Simulation summary

PET-OMat-S (machine-learned potential) run on Sc₂IrRuCo₄C₂ (space group I4/mmm, tetragonal) finished: enthalpy of formation = -0.33 eV/atom
DFT-PBEsol run on UAs (space group Fm-3m) finished: enthalpy of formation = -0.57 eV/atom; vs experimental value: formation enthalpy -234.3 kJ/mol (298 K)
DFT-r2SCAN run on TaRuFeAl (space group F-43m) finished: enthalpy of formation = -0.53 eV/atom
DFT-HSE06 run on Pb2Ge3C (space group P3m1) finished: enthalpy of formation = 0.64 eV/atom
DFT-HSE06 run on Cd₃ZnS₃Se (space group P4/mmm, tetragonal) (remark: doubtful: it includes the strain energy of another functional's geometry) finished: enthalpy of formation = -0.56 eV/atom
optPBE-vdW run on Zn₇S₅SeTe (space group R3m, rhombohedral) (remark: doubtful: it includes the strain energy of another functional's geometry) finished: enthalpy of formation = -0.79 eV/atom
rev-vdW-DF2 run on Sc3VRu4 (space group R-3m) (remark: doubtful: it includes the strain energy of another functional's geometry) finished: enthalpy of formation = -0.51 eV/atom
rev-vdW-DF2 run on Sc₂S₂Se (space group R3m, rhombohedral) finished: enthalpy of formation = -1.92 eV/atom
DFT (LDA) run on CdRhSi₂ (space group P4/nmm, tetragonal) (remark: doubtful: it includes the strain energy of another functional's geometry) finished: enthalpy of formation = -0.28 eV/atom
HSE06+D3(BJ) run on W₂ZrS₅Te (space group P3m1, trigonal) finished: enthalpy of formation = -0.98 eV/atom
PET-OMat-S (machine-learned potential) run on FePd₅ (space group R32, rhombohedral) finished: enthalpy of formation = -0.07 eV/atom
DFT-r2SCAN run on In₃GaP₂Sb₂ (space group Cm, monoclinic) finished: enthalpy of formation = -0.26 eV/atom
SevenNet-0+D3(BJ) (machine-learned potential) run on Cs₂LaYO₄ (space group P2/m, monoclinic) finished: enthalpy of formation = -2.73 eV/atom
DFT-r2SCAN run on Ag₇Cu (space group R3̄m, rhombohedral) finished: enthalpy of formation = 0.04 eV/atom
r2SCAN+rVV10 run on Sb₄S₃ (space group R3̄m, rhombohedral) finished: enthalpy of formation = -0.19 eV/atom
DFT-PBEsol run on TiMnIrSn (space group F-43m) finished: enthalpy of formation = -0.44 eV/atom